Simulation summary

Within rev-vdW-DF2, Sn_Mo in the first atomic plane of stepped Mo(321) is found to have a vertical position of Sn above the clean surface's outermost atoms of 0.48 angstrom, a Sn displacement from the ideal lattice site of 0.49 angstrom, a nearest Sn–Mo separation of 2.80 angstrom, an AIM atomic charge q_Sn of -0.20 e and a maximum host-atom displacement Δr_max of 0.12 angstrom.
Within rev-vdW-DF2, Sn in place of one Al atom in the top plane of the Al/Ir-terminated IrAl(110) surface is found to have a vertical position of Sn above the clean surface's outermost atoms of 0.55 angstrom, a Sn displacement from the ideal lattice site of 0.55 angstrom, a nearest Sn–Ir separation of 2.74 angstrom, a nearest Sn–Al separation of 3.10 angstrom, an AIM atomic charge q_Sn of 0.57 e and a maximum host-atom displacement Δr_max of 0.07 angstrom.
Within rev-vdW-DF2, Sn in place of one Si atom 4.5 Å below the Si-terminated CoSi2(111) surface is found to have a vertical position of Sn above the clean surface's outermost atoms of -4.47 angstrom, a Sn displacement from the ideal lattice site of 0.07 angstrom, a nearest Sn–Co separation of 2.44 angstrom, a nearest Sn–Si separation of 2.75 angstrom, an AIM atomic charge q_Sn of 0.52 e and a maximum host-atom displacement Δr_max of 0.23 angstrom.
Within rev-vdW-DF2, Si-terminated C54-TiSi₂(111) with one Ti atom 4.7 Å below the surface replaced by Sn (shortest axis a, longest axis c) (remark: the clean surface is partly reconstructed) is found to have a vertical position of Sn above the clean surface's outermost atoms of -4.80 angstrom, a Sn displacement from the ideal lattice site of 0.11 angstrom, a nearest Sn–Si separation of 2.66 angstrom, a nearest Sn–Ti separation of 3.10 angstrom, an AIM atomic charge q_Sn of 0.18 e and a maximum host-atom displacement Δr_max of 0.32 angstrom.